{"formula": "La2TiAu3Ge4", "sg": "P-4m2", "xc": "r2SCAN with spin–orbit coupling", "m_L(La) with spins along the c direction [Bohr magnetons]": -0.004, "m_L(Ti) with spins along the c direction [Bohr magnetons]": -0.011, "orbital magnetic moment of titanium with spins along [110] [Bohr magnetons]": -0.035}
{"formula": "FeCrF6", "sg": "R-3", "xc": "r2SCAN with spin–orbit coupling", "m_L(Fe) with spins along the c direction [Bohr magnetons]": 0.014, "orbital magnetic moment of iron with spins along the a axis [Bohr magnetons]": 0.015}
{"formula": "Ni6RuGa", "sg": "Fmmm", "xc": "r2SCAN with spin–orbit coupling", "m_orb(Ru) for M ∥ b [Bohr magnetons]": 0.045, "m_L(Ru) with spins along the c direction [Bohr magnetons]": 0.032}
{"formula": "CrCu3Au12", "sg": "P4/mmm", "xc": "r2SCAN with spin–orbit coupling", "m_L(Cr) with spins along the c direction [Bohr magnetons]": -0.032, "orbital magnetic moment of chromium with spins along the a axis [Bohr magnetons]": -0.028}